At the r2SCAN level, a (100) slab of B4Co5Sc2 (Pbam) (remark: on (100), next to Co) shows a DFT-r2SCAN reaction barrier for H2 dissociation from the adsorbed molecular precursor of 0.07 eV and a r2SCAN TS energy for H2 dissociation relative to the gas-phase molecule and clean surface of -0.20 eV.
At the DD-r2SCANH with spin-orbit coupling level, Ra3Sb2O8 (R-3m) shows a difference between the lowest direct and fundamental band gaps (E_dir − E_g) in DD-r2SCANH of 0.00 eV.
At the HSE06 level, B4La5N9 (Pbcm) shows a calculated electronic band gap of 2.20 eV.
According to HSE06, AgBaHoS3 (C2/m) (remark: 4f moments left out) has a total magnetic moment per atom of 0.00 μB/atom.